First-principles data

amorphous phase of In-Ga-Zn-O with 2:1:1 cation stoichiometry, O atom (bonded to 3 In at 2.04 to 2.14 Å), non-defective cell, melt-quench realization 3
functional: HSE06 on r2SCAN geometries
remark: such values missed their lab check; a learned potential made the glass
quadrupole coupling C_Q of ¹⁷O: 4.55 MHz

the reaction CH2CH(O)CHCH* → CH2CHO* + C2H2* on Mo(110)
functional: r2SCAN+rVV10//rev-vdW-DF2
remark: the same calculation in rev-vdW-DF2 missed its lab check; the barrier may be too low, as DFT didn't follow the whole path
activation barrier from the adsorbed reactant: 0.34 eV

Si(001)-(2×1):H surface, apart from the reacting sites, reaction BCl3(g) → BCl2* + Cl* (dissociative adsorption; BCl2 goes to the Ge atom and Cl to the Si atom) at neighbouring atoms of two dimers in one row (bare Si and bare Ge), in-plane supercell area 2.36 nm²
functional: HSE06-D3(BJ)//r2SCAN+rVV10
remark: not checked against measurements
reaction energy (from the separated reactants to the product): -2.44 eV

SiCl4 adsorbed on Ir(111), with a quarter layer of O in fcc hollows (2×2), coverage 0.98 per nm², reacted: split into SiCl3 (on Ir and O) and Cl (on Ir), 1 Si-Cl bond opened
functional: vdW-DF2
remark: not checked against measurements; other products may be lower
reactive adsorption energy from the gas (negative if exothermic): -1.27 eV

B-doped Σ11 (113)[1$\bar{1}$0] symmetric tilt grain boundary in fcc Cu, energetically preferred interstitial position, 0.85 nm² of boundary area per solute atom
functional: r2SCAN
remark: this method missed its lab check
segregation energy from an interstitial site in bulk Cu (negative if bound): -1.19 eV

amorphous Si$_{3}$N$_{4}$ film surface with NH$_{2}$ and NH site densities of 4.3 and 4.3 nm⁻², respectively, reaction N-H* + Hf(OtBu)4 → N-Hf(OtBu)3* + tBuOH (Hf(OtBu)4 = tetrakis(tert-butoxo)hafnium) at a full inhibitor layer of acetylacetone (enol) (bound by Hacac + NH2* → C5H7O2* + NH3; 3.4 per nm²), less one molecule per cell,, at a gas pressure of 10 Pa, in a 1.16 nm² simulation cell
functional: transition-state theory on optB88-vdW//r2SCAN+rVV10
remark: not checked against measurements; a higher saddle may lie on the way; crowded by its periodic images; its edge-sharing tetrahedra may be unusually reactive; one patch of a glass that a learned potential made; the slab has a lower form; with estimated vibrations
Arrhenius activation energy of the reaction from the adsorbed state (250 °C): 3.93 eV
log10 of the rate constant of the reaction from the adsorbed state in s⁻¹ (250 °C): -24.8

wurtzite GaN in P63mc, Ni on Ga's site, neutral, 3 unpaired electrons, 1e20 defects/cm³, averaged over directions
functional: PBEsol (partly with r2SCAN force constants) + T-matrix and Boltzmann transport
remark: the same calculation in r2SCAN missed its lab check; leaves out scattering by the defect's spin or reorientation
reduction of the lattice thermal conductivity at 300 K: 13 %
added thermal resistivity at 300 K: 0.67 m K/kW

gaseous RhI3, partial pressure 10 Pa in 100 Pa of N$_{2}$
functional: unimolecular rate theory on PBE0-D3(BJ)
remark: the same calculation in ωB97M-V missed its lab check on main-group rates; the fastest channel needs a change of spin, so may be far slower; a ground state's spin is unsure
log10 of an upper bound on the total one-step unimolecular decomposition rate in s⁻¹ (100 °C): -9.6
log10 of an upper bound on the total one-step unimolecular decomposition rate in s⁻¹ (200 °C): -5.2
log10 of an upper bound on the total one-step unimolecular decomposition rate in s⁻¹ (300 °C): -2.5
log10 of an upper bound on the total one-step unimolecular decomposition rate in s⁻¹ (400 °C): -0.7
temperature at which an upper bound on the total one-step unimolecular decomposition rate reaches 0.01 s⁻¹: 325 °C

Rh (rhodium) in Fm$\bar{3}$m, #225, freestanding (111) thin film (t = 3.08 nm), 14 monolayers
functional: PBEsol on rescaled r2SCAN geometries
remark: this method missed its lab check on elements' work functions
work function: 5.29 eV

AlMe3 adsorbed on α-quartz SiO2(10-10) with 7.6 vicinal silanols per nm², molecular adsorbate, areal density 0.76 nm⁻²
functional: ωB97M-V//r2SCAN+rVV10
remark: the same calculation in r2SCAN+rVV10 missed its lab check
adsorption energy (against half a free Al2Me6 molecule): -0.63 eV

amorphous InGaZnO$_{4}$ with a low mass density of 4.75 g cm⁻³, O atom (bonded to 2 In and 1 Ga; 2.78 Å from the defect) at an O vacancy holding one H (charge -1; as H on metal; the missing O was bonded to 2 Ga and 1 Zn; nearest metals Zn at 1.7 Å, Ga at 1.7 Å, Ga at 2.9 Å, Ga at 3.5 Å and In at 3.8 Å)
functional: LAK on r2SCAN geometries
remark: such values missed their lab check; a learned potential made the glass; metals trap two of the electrons, and in HSE06 such forms are almost never as stable as charge +1
quadrupole coupling C_Q of ¹⁷O: 4.32 MHz

O absorbed interstitially below the stepped Ru(10$\bar{1}$5) surface, 1.0 O/nm², most stable site at a depth of 2.15–4.3 Å
functional: BEEF-vdW on rescaled rev-vdW-DF2 geometries
remark: the same calculation in rev-vdW-DF2 missed its lab check on pure metals
absorption energy (O taken from gaseous H2O minus H2, negative if exothermic): 3.38 eV
energy relative to O on the surface: 4.06 eV

the gas-phase reaction HfMe4 + NH3 → HfMe3(NH2) + CH4
functional: CCSD(T)//PBE0-D3(BJ)
remark: not checked against measurements; the barrier from the reactants' complex may be much higher
activation enthalpy at 298 K (one step, from separated reactants): 30.9 kJ/mol

Ce-substituted Pca2₁ Hf$_{0.5}$Zr$_{0.5}$O$_{2}$, 6.25% of cation sites, Hf$_{15}$Zr$_{15}$Ce$_{2}$O$_{64}$ SQS (one configuration), (001) film, in-plane strain -1% biaxial, single domain, long axis labelled 1, polarization axis labelled 3 with its sense taken from the fluorite parent
functional: r2SCAN+rVV10
clamped-ion piezoelectric constant e33: 0.66 C/m²
internal-strain part of the piezoelectric constant e33: -1.96 C/m²
clamped-ion elastic constant C33: 439 GPa

monoclinic gallium oxide, N$_{\mathrm{i}}$ center, charge +2, C1 symmetry, local vibrational mode: the 2nd highest of 2
functional: r2SCAN
remark: its lab check passed, but had no case like this
isotope shift of the harmonic wavenumber (¹⁵N in place of ¹⁴N at the defect's N): -20.4 cm-1
isotope shift of the harmonic wavenumber (¹⁸O in place of ¹⁶O at an O 1.39 Å from the defect's N): -11.0 cm-1

the reaction NH3* → NH2* + H* on Si-terminated NiSi2(111)
functional: rev-vdW-DF2
remark: not checked against measurements
reaction energy (each species adsorbed separately): -0.27 eV